Simulation summary

*WOCl → *WCl + *O over W(110) / r²SCAN+rVV10//rev-vdW-DF2 (remark: this method puts whole depositions too far uphill) / Δ_rE for separately adsorbed species: -0.08 eV
the gas-phase dissociation GaH3(py) → GaH3 + pyridine, py: pyridine / CCSD(T)//ωB97X-D3(BJ) (remark: not checked against measurements) / bond dissociation energy at 0 K: 0.99 eV